First-principles data

| formula | system | theory | remark | result |
|---|---|---|---|---|
| amorphous Ga-Zn-O with Ga:Zn = 2:1 | Ga atom (bonded to 4 O; 3.26 Å from the defect) at an O vacancy holding two H (charge +2; as one H on metal and a hydroxyl; the missing O was bonded to 2 Ga and 2 Zn; nearest metals Ga at 1.7 Å, Ga at 2.3 Å, Zn at 2.4 Å, Zn at 2.5 Å and Ga at 3.5 Å) | LAK on r²SCAN geometries | such values missed their lab check; a learned potential made the glass | quadrupole coupling C_Q of ⁷¹Ga -8.7 MHz |
| amorphous In-Ga oxide (In:Ga = 1:2) | Ga atom (bonded to 4 O; 2.59 Å from the defect) at interstitial H (charge -1; as H on metal; nearest metals Ga at 1.6 Å, Ga at 2.2 Å, Ga at 2.6 Å, In at 2.8 Å and Ga at 3.1 Å) | HSE06 on r²SCAN geometries | such values missed their lab check; a learned potential made the glass; usually not the lowest form at this charge | quadrupole coupling C_Q of ⁷¹Ga 20.8 MHz |
| amorphous Ga-Zn-O with Ga:Zn = 5:1 | Ga atom (bonded to 5 O at 1.93 to 1.99 Å), defect-free, quenched sample 4 | r²SCAN with semicore states | such values missed their lab check; a learned potential made the glass | quadrupole coupling C_Q of ⁷¹Ga 24.9 MHz |
| amorphous In-Ga oxide (In:Ga = 1:5) | Ga atom (bonded to 4 O; 3.09 Å from the defect) at interstitial H (charge -1; as a hydroxyl; nearest metals Ga at 2.6 Å, Ga at 2.6 Å, Ga at 2.8 Å, Ga at 2.8 Å and In at 3.0 Å) | r²SCAN | such values missed their lab check; a learned potential made the glass; the structure isn't a minimum in HSE06; metals trap two of the electrons, and in HSE06 such forms are almost never as stable as charge +1; includes a lasting rearrangement of the glass | quadrupole coupling C_Q of ⁷¹Ga 14.1 MHz; field-gradient asymmetry η 0.63 |
| amorphous Ga2O3 | Ga atom (bonded to 5 O at 1.87 to 1.98 Å) (the higher in coupling of 2 such), defect-free, quenched sample 6 | r²SCAN with semicore states | such values missed their lab check; a learned potential made the glass | quadrupole coupling C_Q of ⁷¹Ga 20.9 MHz |
| amorphous phase of In-Ga-Zn-O with 1:4:1 cation stoichiometry | Ga atom (bonded to 4 O; 3.49 Å from the defect) at an O vacancy (charge 0; the missing O was bonded to 3 Ga; nearest metals Ga at 2.2 Å, Ga at 2.3 Å, Ga at 2.3 Å, Zn at 2.8 Å and Ga at 3.1 Å) | HSE06 on r²SCAN geometries | such values missed their lab check; a learned potential made the glass; includes a lasting rearrangement of the glass | quadrupole coupling C_Q of ⁷¹Ga -20.8 MHz |
| amorphous phase of In-Ga-Zn-O with 3:2:1 cation stoichiometry | Ga atom (bonded to 4 O; to 5 O without the defect; 3.90 Å from the defect) at an O vacancy holding one H (charge -1; as H on metal; the missing O was bonded to 2 In and 2 Ga; nearest metals Ga at 1.7 Å, Ga at 1.9 Å, In at 2.9 Å, In at 3.4 Å and In at 3.4 Å) | r²SCAN | such values missed their lab check; a learned potential made the glass; it may ionize in a larger cell; metals trap two of the electrons, and in HSE06 such forms are almost never as stable as charge +1; includes a lasting rearrangement of the glass | quadrupole coupling C_Q of ⁷¹Ga 22.4 MHz; field-gradient asymmetry η 0.30 |
| amorphous phase of In-Ga-Zn-O with 2:3:1 cation stoichiometry | Ga atom (bonded to 4 O; 2.76 Å from the defect) at interstitial H (charge +1; as a hydroxyl; nearest metals Ga at 2.6 Å, Ga at 2.6 Å, In at 2.7 Å, Zn at 2.8 Å and Ga at 2.8 Å) | r²SCAN | such values missed their lab check; a learned potential made the glass; includes a lasting rearrangement of the glass | quadrupole coupling C_Q of ⁷¹Ga 18.6 MHz; field-gradient asymmetry η 0.76 |